DFT results

Within rev-vdW-DF2, the reaction Ti(C6H6)2(g) + Si2H6(g) → TiSi2(s) + 2 C6H6(g) + 3 H2(g) (remark: this method missed its lab check, putting depositions too far uphill) is found to have a reaction energy (electronic) of -2.07 eV, a Gibbs reaction energy at 200 °C, all gases at 1 bar each of -3.70 eV, a Gibbs reaction energy at 300 °C, all gases at 1 bar each of -4.02 eV and a Gibbs reaction energy at 400 °C, all gases at 1 bar each of -4.34 eV. Within CCSD(T)//ωB97X-D3(BJ), gaseous LiF (name: lithium fluoride) is found to have an electron affinity (adiabatic) of 0.37 eV. a (110) superlattice of rock-salt MgO and CaO (2 and 2 cation planes in turn, stress-free, space group Pmmn, pseudocubic axes a ≤ b) was studied in PBEsol (remark: the same calculation in PBEsol on the r2SCAN+rVV10 structure missed its lab check), where its electronic contribution to the permittivity along a equals 3.62, its high-frequency relative permittivity ε∞ in the b direction equals 3.62 and its c-axis electronic dielectric constant equals 3.69. Within r2SCAN, In3Ni2 (P-3m1, No. 164) (remark: not checked against measurements) is found to have a spin-summed Fermi surface area of 20.9 Å⁻², an average Fermi velocity of 7.99 ×10⁵ m/s and an electronic density of states at the Fermi energy, N(EF) of 0.315 states/(eV atom). Within r2SCAN, an O atom (bonded to 2 In and 1 Ga; to 3 In and 1 Ga without the defect; 2.12 Å from the defect) at an O vacancy holding two H (charge +2; as one H on metal and a hydroxyl; the missing O was bonded to 1 In and 2 Ga; nearest metals Ga at 2.0 Å, In at 2.0 Å, Ga at 2.5 Å, Zn at 3.5 Å and Ga at 3.5 Å) in amorphous mixed oxide of indium, gallium and zinc in the atomic proportions 2:3:1 (remark: not checked against measurements; a learned potential made the glass; without the cell's charged background, about 0.2 eV higher per unit of positive charge; with the core hole its sign may differ) is found to have an initial-state O 1s core-level binding energy shift relative to the O average in the defect-free film of 0.19 eV and an initial-state O 1s core-level binding energy shift relative to the same atom in the defect-free structure of 0.13 eV. A Zn atom (bonded to 4 O; 2.54 Å from the defect) at interstitial H (charge -1; as a hydroxyl; nearest metals Zn at 2.3 Å, Zn at 2.4 Å, Zn at 2.4 Å, Zn at 2.5 Å and In at 2.8 Å) in a-In-Zn-O (cation ratio In:Zn = 1:5) was studied in r2SCAN (remark: such values missed their lab check; a learned potential made the glass; it may ionize in a larger cell; metals trap two of the electrons, and in HSE06 such forms are almost never as stable as charge +1; the sign means little, as η is near 1), where its ⁶⁷Zn quadrupole coupling C_Q (eQV_zz/h) equals -17.8 MHz and its ηQ equals 0.97. Within optB88-vdW//rev-vdW-DF2, TiBr3 adsorbed on Al-terminated γ-TiAl(110) (remark: the same calculation in rev-vdW-DF2 missed its lab check on binding energies) is found to have an adsorption free energy in the harmonic approximation at 200 °C and 10 Pa of -1.42 eV, an adsorption free energy in the harmonic approximation at 300 °C and 10 Pa of -1.15 eV and an adsorption free energy in the harmonic approximation at 400 °C and 10 Pa of -0.87 eV. Within PBEsol ΔSCF on r2SCAN+rVV10 geometries, a surface Ti atom (bonded to F and 4 O; 1.4 Å below the surface's top heavy atom; one of 6 alike) of fluorinated anatase TiO2(001), with 4.7 terminal F per nm² (remark: its lab check passed, but had no case like this; the real surface's full reconstruction is left out; less sure for a transition metal in a compound) is found to have a binding energy offset of the titanium 2p3/2 photoemission peak from the substrate's own peak of 0.02 eV. Ti at the coincidence interface of Mo(110) with Si-terminated 3C-SiC(111) (one solute atom per 0.84 nm², matched at 6:5 surface cells, rotated by 19.5°, SiC strained by 2.3% and 0.2%) was studied in PBEsol (remark: the same calculation in r2SCAN missed its lab check; an idealized interface, with no sites tried inside the SiC; includes a transfer of charge that parted faces wouldn't have), where its free-surface minus interface segregation energy per solute atom (Rice-Wang, negative = embrittling), with the solute on the SiC fracture surface equals 0.65 eV. gaseous Mo(NtBu)⁻ (quartet, anion of: (tert-butylimido)molybdenum) was studied in ωB97X-D3(BJ), where its q_Hirshfeld(Mo) equals -0.45 e, its net Hirshfeld charge on the t-butylimido ligand equals -0.55 e, its unpaired spin population on molybdenum from Hirshfeld analysis equals 2.99 and its NtBu spin population (Hirshfeld) equals 0.01. Within rev-vdW-DF2, BHN(C(CH3)(NCH3))(CH3)(ad) on the nickel (111) crystal face is found to have a shortest B–Ni bond length between adsorbate and surface of 1.99 Å, a shortest H–Ni bond length between adsorbate and surface of 1.56 Å, a shortest N–Ni bond length between adsorbate and surface of 1.96 Å, an adsorbate B–H bond length of 1.38 Å, an adsorbate B–N bond length of 1.46 Å and a longest nitrogen-carbon bond length in the adsorbate of 1.47 Å. The Cl–P complex (ClSe–PSe) in 2H-tungsten(IV) selenide (2H polytype, at the measured lattice, charge 0, atom: Cl with 3 W at 2.47 Å, part of the defect) was studied in PBEsol ΔSCF on r2SCAN geometries (remark: such values missed their lab check, which had only other elements), where its ΔEB(Cl 2p) relative to Cl_Se (q = +1) equals -0.46 eV. Within HSE06 on r2SCAN geometries, an H atom (neighbours Zn at 1.61 Å (which has 3 O), Ga at 1.75 Å (4 O); nearest O at 2.40 and 2.52 Å; H at 2.07 Å) at an O vacancy holding two H (charge 0; as two H on metals; the missing O was bonded to 2 In, 1 Ga and 1 Zn; nearest metals Ga at 2.2 Å, Zn at 2.2 Å, In at 2.2 Å, In at 2.3 Å and In at 3.6 Å) in amorphous In-Ga-Zn oxide (In:Ga:Zn = 10:1:1) (remark: such values missed their lab check, which had only other elements; a learned potential made the glass) is found to have a ²H quadrupole coupling constant C_Q of 0.070 MHz and a ηQ of 0.47. Within r2SCAN+rVV10, the reaction MoO2Cl2 → MoO2Cl* + Cl* at a full inhibitor layer of C6H6 (bound by C6H6 → C6H5* + ½ H2; 2.6 per nm²), less one molecule per cell, on clean Mo(110) (1.54 nm² cell) (remark: not checked against measurements) is found to have a ΔE_rxn (separated reactants → adsorbed products) of -5.45 eV. Within rev-vdW-DF2, adsorbed C2 on Ru(10-15) with preadsorbed O at 14.8 atoms/nm² (1.35 nm² cell) (remark: the layer rearranges into a higher form than its reference, and a lower one may exist; the search may have missed a lower arrangement of the layer) is found to have a net Bader charge of the adsorbate of -0.70 e, a ΔΦ (after minus before adsorption) of 0.01 eV and a highest harmonic vibrational frequency of the adsorbate of 1413 1/cm. Si2H6* → SiH3SiH2* + H* on O-precovered, Si-terminated tetragonal MoSi2(112) (12.1 O/nm²) (1.24 nm² cell) was studied in harmonic transition-state theory on optB88-vdW//rev-vdW-DF2 (remark: the same calculation in rev-vdW-DF2 missed its lab check on clean surfaces' barriers; the surface itself rearranges; the layer has a lower arrangement that the search missed; may include a further rebuilding of the surface), where its log10 of the forward rate constant in s⁻¹ at 200 °C equals -0.2, its log10 of the forward rate constant in s⁻¹ at 300 °C equals 2.1, its log10 of the forward rate constant in s⁻¹ at 400 °C equals 3.7 and its common logarithm of the rate constant of the back reaction in s⁻¹ per site, at 300 °C and unit coverages equals 2.3. low-density amorphous InGaZnO4 (5.53 g/cm³) with one O atom replaced by N (at an O site originally bonded to Ga at 1.83 Å, Zn at 1.98 Å, In at 2.16 Å, Zn at 2.49 Å) was studied in DD-PBE0 (remark: a learned potential made the glass; not checked against measurements, and a related check on crystals missed; a single hole may be bound too weakly; one site in one model), where its transition level ε(0/+1) measured down from the CBM equals 1.98 eV, its transition level ε(-1/0) measured down from the CBM equals 1.14 eV, its transition level ε(0/+1) measured from the VBM equals 1.69 eV and its transition level ε(-1/0) measured from the VBM equals 2.54 eV. Within harmonic transition-state theory on RPBE//rev-vdW-DF2, the elementary step Al(N(CH3)2)2* + CuI* → Al(N(CH3)2)2I* + Cu* on the Al termination of θ-CuAl2(001) (remark: the surface itself rearranges) is found to have a common logarithm of the rate constant of the back reaction in s⁻¹ per site, at 300 °C and unit coverages of 8.2. A F substitutional on N (FN) in wurtzite indium mononitride (P63mc, No. 186) (charge +2, no free-carrier scattering, 1e20 defects/cm³) was studied in PBEsol (partly with r2SCAN force constants) + T-matrix and Boltzmann transport (remark: the same calculation in r2SCAN missed its lab check on dopants that give free carriers; the defect's scattering is probably a little low; the host's gap nearly or wholly closes in this functional), where its average inverse phonon lifetime due to defects at 0.5 THz equals 0.016 ns⁻¹, its average inverse phonon lifetime due to defects at 1 THz equals 0.34 ns⁻¹, its average inverse phonon lifetime due to defects at 1.5 THz equals 3.0 ns⁻¹, its average inverse phonon lifetime due to defects at 2 THz equals 33 ns⁻¹, its average inverse phonon lifetime due to defects at 3 THz equals 54 ns⁻¹ and its average inverse phonon lifetime due to defects at 4 THz equals 41 ns⁻¹. The reaction C (second layer) + Si (top layer) → C (top layer) + Si (second layer) (direct exchange between the top two layers; the two bonded atoms swap places directly, with no adatom or vacancy to help) on clean Si(001)-2x1 with its in-plane lattice constant changed by −3.0% (2.22 nm² cell) was studied in HSE06-D3(BJ)//r2SCAN+rVV10 (remark: not checked against measurements; a bare dimer is flat rather than buckled in some state), where its activation energy barrier (Ea) equals 2.89 eV and its reverse reaction barrier equals 2.98 eV. Sb in place of one Co atom in the top plane of the ferromagnetic Co(0001) surface was studied in BEEF-vdW on rescaled rev-vdW-DF2 geometries (remark: the same calculation in rev-vdW-DF2 missed its lab check on pure metals), where its incorporation energy of Sb in place of Co (Sb supplied by gaseous SbH3 minus 3/2 H2, removed atom added to the ferromagnetic Co crystal) equals -2.63 eV and its ΔE_seg (this site minus the equivalent site at 4.0 Å depth) equals -2.07 eV. Within r2SCAN+rVV10, the etch step *Hf + *OH + HF(g) → *Hf-F + H2O(g) (HF turning OH into H2O) on hydroxylated monoclinic HfO2(001), with 7.6 bridging OH per nm² (1.06 nm² cell) (remark: not checked against measurements; a better way to the gas may need less; the barrier may be largely the molecule's release from another site) is found to have an overall activation energy with desorption included, taken as the largest climb from any state to a later one of 0.67 eV. In-doped 3C-SiC (F-43m, 7.6×10²⁰ cm⁻³, 1.56% of C sites substituted) (periodic array of neutral dopants, at the undoped r2SCAN lattice, no spin-orbit coupling) was studied in LAK on r2SCAN geometries (remark: not checked against measurements), where its change in energy with doping of the lowest level split from the top of the valence band, for majority spin equals -0.116 eV, its majority-spin spectral weight of the lowest VBM sublevel equals 88 %, its doping-induced shift of the second-lowest level of the split valence band edge (majority spin) equals 1.610 eV and its majority-spin spectral weight of the second-lowest level of the split valence band edge equals 8 %. Within ωB97M-V/C-PCM//B3LYP-D4, the aqueous cleavage of the Si-O bond of Si(OH)-O at a corner of the cage Si4O6, whose other corners bear H (a cluster model of SiO2) by water (3 further explicit waters, in pure water, associative path) (remark: this method missed its lab check; the change with temperature is unreliable) is found to have a decadic logarithm of the Eyring–Polanyi rate per bond in s⁻¹ at 80 °C in neat water of 0.7 and a decadic logarithm of the Eyring–Polanyi rate per bond in s⁻¹ at 160 °C in neat water of 1.3.